First-principles data

| crystal | case | theory | remark | result |
|---|---|---|---|---|
| pristine Hf-O bond near the interface of amorphous HfO2 on one-layer WS2 | 2.2 Å into the amorphous HfO2 from interface 1, total charge 0, reaction: Hf-O + HF → Hf-F + H-O | HISS | one path at one site in one model; a doubtful saddle; no saddle lies above both ends; not checked against measurements | transition-state energy relative to the isolated neutral site and gas-phase HF 0.49 eV |
| Se at the Cu(111)/TiN(111) coincidence interface with N-terminated TiN | interfacial solute density of one atom per 0.66 nm², 4:3 surface cells in coincidence at 30°, TiN side strained by -2.4% and -2.4% | DFT-r2SCAN | not checked against measurements; an idealized interface, with no sites tried inside the TiN | lowest segregation energy, referenced to a substitutional site in bulk Cu (negative values favour segregation) 0.18 eV |